| crystal | symmetry | system | theory | remark | result | experimental value |
|---|---|---|---|---|---|---|
| monoclinic BeCdGeS₂O₂ | C2 | - | SCAN0 | - | calculated energy band gap 3.47 eV | - |
| SrAuGa3 | I4mm | on the lattice of SrNiGa3 | LDA | - | calculated energy band gap 0.00 eV | - |
| La2PdZnO6 | R-3 | - | r²SCAN | without LO-TO splitting | ω_max(Γ) 634 cm⁻¹ | - |
| monoclinic MgCdHg₂S₄ | Pm | - | HSEsol | - | average volume per atom 24.3 A^3/atom | - |
| hexagonal Ti₆CoSe₂ | P-62m | - | r²SCAN | - | E_form -0.72 eV per atom | - |
| delafossite PdCoO₂ | R-3m | uniaxial strain ε = +0.75% along [1-100] | r²SCAN | - | average DOS within approximately ±0.2 eV of the Fermi level 0.123 states/eV per atom; total energy per atom referenced to zero strain 0.458 meV/atom; axial stress under uniaxial loading (tensile positive) 1.988 GPa | - |
| tetragonal In₃B₂As₅ | I-4m2 | - | r2SCAN+rVV10 | - | average volume per atom 21.6 A^3/atom | - |
| tetragonal MgLa₂InN | P4/mmm | - | r²SCAN | doubtful | intraband plasma frequency ωp (E ∥ c) 2.213 eV | - |
| hexagonal SrMgOTe | P6₃mc | - | HSE06 | - | calculated energy band gap 3.09 eV | - |
| orthorhombic BaPtNi | Imma | - | HISS+SOC | - | average volume per atom 19.4 A^3/atom | - |
| Al5P3Bi2 | R3m | - | LDA | - | average volume per atom 23.8 A^3/atom | - |
| monoclinic SiO₂ | C2 | +1.5% strain along [100], no Poisson relaxation | HSE06 | - | calculated energy band gap 7.46 eV | unstrained SiO2 (amorphous, fused silica): band gap = 9.0 eV (298 K) |
| Ba2H3Br | P-3m1 | +1.5% shear strain between [11-20] and [1-100] | PET-MAD-S 1.6 (machine-learned potential) | - | total energy per atom referenced to zero strain 0.340 meV/atom; shear stress τ 0.344 GPa | - |
| orthorhombic Cs₂P₂SO₅ | Imm2 | -2% biaxial strain parallel to (001) | LDA | - | total energy per atom referenced to zero strain 2.351 meV/atom; mean in-plane stress (negative in compression) -0.892 GPa | - |
| Cs2Ag2SeTe | P-6m2 | - | HISS | - | calculated energy band gap 1.17 eV | - |
| monoclinic InAlTe₂ | C2/m | - | PET-OMAD-S (machine-learned potential) | - | softest optical mode frequency at q = 0 (negative if unstable) -28.33 cm⁻¹ | - |
| orthorhombic ScBiAs₂O₈ | Pnc2 | - | PBEsol | doubtful: two programs disagree under PBEsol | average electron effective mass 1.29 m0 | - |
| orthorhombic BaPbZr₂O₆ | Imm2 | - | PBEsol | - | relative permittivity εr (electronic contribution, averaged over directions) 5.519; n_avg (long-wavelength limit, mean over directions) 2.349 | - |
| orthorhombic YAuNi | Imma | - | PBEsol | - | incompressibility 131 GPa | - |
| orthorhombic HfZr₂Ga₃Al₆ | Fmmm | - | PBEsol | - | average volume per atom 17.1 A^3/atom | - |
| tetragonal Ba₃CaH₄N₄ | I4mm | - | r²SCAN | - | highest Gamma-point phonon wavenumber of the calculated cell 3345 cm⁻¹ | - |
| tetragonal CaY₂Ag₂Au | I4mm | - | OFR2 | - | average DOS within approximately ±0.4 eV of the Fermi level 0.653 states/eV per atom | - |
| tetragonal Mg₂AgGaSe₄ | I-42m | +3.38% shear deformation between [100] and [001] | PBEsol | - | calculated energy band gap 1.28 eV | - |
| cubic Mg₄Te₃Se | Pm-3m | - | r²SCAN | - | theoretical density 4.649 g/cm^3; mean nearest-neighbour distance 2.922 Å; unit-cell parameter a 5.845 Å; Se–neighbour distance averaged over the 6 closest atoms 2.922 Å; Te–neighbour distance averaged over the 6 closest atoms 2.922 Å | - |
| MoSnO2 | C2/m | - | HSE12s | - | total magnetic moment per atom 0.00 μB/atom | - |
| Sr2Nb2O7 | Cmc21 | - | MACE-MPA-0 (machine-learned potential) | - | E_form -3.03 eV per atom | - |
| orthorhombic Mo₃Al₅ | Cmmm | cell parameters taken from Ta₃Al₅ | r²SCAN | - | mean nearest-neighbour distance 2.721 Å; Mo-site bond length averaged over the 12 nearest neighbours 2.854 Å | - |
| tetragonal CdIn₂GeAs₄ | I-42m | - | PET-OMat-S+D3(BJ) (machine-learned potential) | - | Voigt–Reuss–Hill shear modulus 25.15 GPa; E_Hill 65.49 GPa; stiffness matrix element C11 78.30 GPa; stiffness matrix element C12 44.98 GPa; stiffness matrix element C13 44.48 GPa; stiffness matrix element C33 72.41 GPa | - |
| Cs2CaS2O8 | R-3m | - | TASK | doubtful | average electron effective mass 2.29 m0 | - |
| tetragonal TiCoAl₂ | P4/mmm | - | PBEsol | - | softest optical mode frequency at q = 0 (negative if unstable) 144.1 cm⁻¹ | - |
| trigonal B₃N₂As | P3m1 | - | BEEF-vdW | - | E_form -0.05 eV per atom | - |
| cubic TaMn₄Rh | F-43m | - | PBEsol | without LO-TO splitting | ω_max(Γ) 346 cm⁻¹ | - |